Within r²SCAN, B on Si's site with added H near the interface of pseudomorphic Si0.75Ge0.25 on Si(001) (3.4 Å into the Si from interface 1) (remark: one site in one model; one charge is only metastable; the passivant doesn't stay bonded at the defect; the same calculation in HSE06 missed its lab check) is found to have a 0/-1 trap level above the Si0.75Ge0.25 valence band edge of 1.41 eV and a 0/-2 trap level above the Si0.75Ge0.25 valence band edge of 0.84 eV.
Within HISS, a Si vacancy near the interface of nitrided SiO2 on Si0.75Ge0.25(110) strained to Si (8.5 Å deep in Si0.75Ge0.25 from interface 1, site coordinated by 3 Ge and 1 Si) (remark: one site in one model; one charge is only metastable; the same calculation in HSE06 missed its lab check) is found to have a +2/+1 trap level above the Si0.75Ge0.25 valence band edge of -0.11 eV and a -2/-3 trap level above the Si0.75Ge0.25 valence band edge of 1.37 eV.
an interstitial Ge defect in the near-interface region of a HfO2/SiO2/Si0.75Ge0.25(001) stack with the Si0.75Ge0.25 strained to match Si (7.0 Å into the Si0.75Ge0.25 from interface 4, the lower (001) face of Si0.75Ge0.25 against SiO2, bonded to 2 Ge + 4 Si at charge +2, bonded to 3 Si at charge -2) was studied in r²SCAN (remark: one site in one model; one charge is only metastable; the same calculation in HSE06 missed its lab check), where its +1/0 trap level above the Si0.75Ge0.25 valence band edge equals -0.03 eV and its 0/-1 trap level above the Si0.75Ge0.25 valence band edge equals 0.62 eV.